We ran HSE06-D3(BJ)//r2SCAN+rVV10 on the reaction [C2F3O2]* + MoO2Cl2 → Cl* + [C2F3O2]MoO2Cl* at a full inhibitor layer of CF3COOH (bound by CF3COOH + OH* → C2O2F3* + H2O; 3.6 per nm²), less one molecule per cell, on amorphous Al2O3 with 7.2 OH per nm² (1.11 nm² cell) (remark: not checked against measurements; one patch of a glass that a learned potential made; the slab has a lower form) and found that its transition-state energy (relative to the separated reactants) is 0.37 eV and its activation barrier (from the adsorbed state) is 1.55 eV. We ran DD-PBE0 on missing oxygen atom in amorphous In-Zn oxide with an In-to-Zn atomic ratio of 1:5 (averaged over sites) (remark: a learned potential made the glass; not checked against measurements) and found that its lowest single-hop barrier (charge +2, the vacancy moves) is 0.65 eV. When the W interstitial in C in Fd-3m is calculated with r2SCAN with HSE06 band edges (remark: a lower state may be missing; not converged with the cell's size; such peaks were too low in GaN), the emission peak if radiative (electron capture at charge +1) is 3.81 eV. We ran PBEsol on rescaled r2SCAN geometries on a free-standing 1.13 nm thick (11-20) film of MoP in P-6m2 (7-atomic-layer-thick film) (remark: this method missed its lab check on elements' work functions) and found that its work function is 4.62 eV. We ran HSE06 on r2SCAN geometries on an O atom (bonded to 3 In and 1 Zn; 3.13 Å from the defect) at an O vacancy holding one H (charge -1; as H on metal; the missing O was bonded to 3 In and 1 Zn; nearest metals In at 1.7 Å, In at 2.0 Å, In at 2.3 Å, In at 3.5 Å and In at 3.9 Å) in In-Ga-Zn oxide (amorphous, 10:1:1 metal atomic ratio) (remark: such values missed their lab check; a learned potential made the glass; it may ionize in a larger cell; metals trap two of the electrons, and in HSE06 such forms are almost never as stable as charge +1; the sign means little, as η is near 1) and found that its quadrupole coupling C_Q of ¹⁷O is 2.53 MHz. When antipolar orthorhombic (Pbca) ZrO2 with La on 6.25% of the cation sites, Ge on 3.12% of the cation sites and compensating vacancies on 1.56% of the O sites (stress-free, one quasi-random Zr29La2GeO63 cell) is calculated with r2SCAN+rVV10, the effective coordination number of La is 6.7, the mean bond length of La is 2.406 Å, the effective coordination number of Zr is 6.6, the mean bond length of Zr is 2.146 Å, the effective coordination number of Ge is 5.2 and the mean bond length of Ge is 1.905 Å. We ran RPBE//rev-vdW-DF2 on CH2OH(ads) → CHOH(ads) + H(ads) on the W(110) surface and found that its activation barrier from the adsorbed reactant is 0.53 eV. We ran PBEsol ΔSCF on r2SCAN+rVV10 geometries on an F atom (in C4F4; bonded to C, and to Mo of the surface; one of 2 alike) of reacted hexafluorobutadiene (split into C4F4 (on Mo) and 2 × F (on Mo)) on bare Mo(110) surface (adsorbed at a surface density of 0.89 × 10¹⁴ per cm²) (remark: not checked against measurements; other products may be lower) and found that its core-level F 1s binding-energy shift (relative to F bonded to C in gaseous C4F6, 1.31 Å from its heavy neighbour, after adding the adsorbate-free surface's work function) is -4.70 eV. When the intermediate in the aqueous cleavage of the Zn-O bond of Zn(OH)(H2O)2-OIn(OH)2(H2O) (a cluster model of an oxide of In, Ga, Zn or Sn, such as IGZO or ITO) by H2O2 (keeping its O-O bond) (3 further explicit waters, etchant at 1 mol/L, a path on which the metal first binds the new group; at this point: with the bond whole and a new group other than water on the metal) is calculated with ωB97M-V/SMD//B3LYP-D4, the Zn-O Wiberg bond order (bond to the leaving group) is 0.12, the intrinsic atomic orbital charge on the central Zn is 1.56 e and the intrinsic atomic orbital charge on the leaving O is -1.02 e. We ran r2SCAN molecular dynamics on a recoiling O atom in MgO in Fm-3m (bonded to 6 Mg, 184-atom cell at 0 K, kicked about 3° off [111], 53° from pointing at a bonded neighbour, on a line that passes 0.2 Å from the Mg atom 3.6 Å ahead, one trajectory after a recoil of 67.5 eV) and found that its kinetic energy of the struck atom (at 313.99 fs) is 0.13 eV. We ran rev-vdW-DF2 with HSE06 band edges on interstitial Al in α-GeSe in Pnma (with the pure elements as reservoirs) (remark: a lower state may be missing; not checked against measurements) and found that its formation energy with Fermi level in mid gap is 0.79 eV and its most stable charge with Fermi level in mid gap is 1 e. When a Ga atom (bonded to 2 N at 1.84 to 1.85 Å and 1 O at 1.92 Å; 1.9 Å from the defect's centre; 1.5 Å into the Al0.25Ga0.75N from the interface at the Ga face (0001) of Al0.25Ga0.75N) at an N vacancy (charge +3; 1.5 Å into the Al0.25Ga0.75N from the interface at the Ga face (0001) of Al0.25Ga0.75N) in a stack of Al2O3-on-Al0.25Ga0.75N heterostructure with (0001) substrate orientation is calculated with r2SCAN ΔSCF on HSE06 geometries (remark: atoms' shifts narrowly missed their lab check; one small model of the interface; the glass has partly ordered; includes a wider rearrangement of the stack; atoms move off their sites; not converged with the cell's size), the core-level Ga 2p binding-energy shift (relative to the same atom without the defect) is 1.87 eV.